{"compound": "ordered Hf0.25Ti0.75MoC2", "space_group": "P2/m", "system": "neutral hafnium on the titanium site (HfTi) (site 2 of 2), 32-atom supercell, elemental reference states", "method": "AM05", "remark": "doubtful: it includes the strain energy of another functional's geometry", "formation energy [eV]": -0.2}
{"compound": "ordered In0.5Ga0.5P0.75As0.25", "space_group": "Amm2", "system": "neutral indium on the phosphorus site (InP) (site 1 of 2), 32-atom supercell, elemental reference states", "method": "LDA", "remark": "doubtful: it includes the strain energy of another functional's geometry", "formation energy [eV]": 2.1}
{"compound": "Co2AgAl3", "space_group": "P4/mmm", "system": "neutral aluminum vacancy (VAl) (8-fold site), 24-atom supercell, elemental reference states", "method": "LDA", "remark": "doubtful: it includes the strain energy of another functional's geometry", "formation energy [eV]": 3.5}
{"compound": "Sr2MnGe2O7", "space_group": "P-421m", "system": "neutral O vacancy (site 1 of 3), 48-atom cell, from the pure elements", "method": "r2SCAN+rVV10", "remark": "doubtful: it includes the strain energy of another functional's geometry", "formation energy [eV]": 3.8}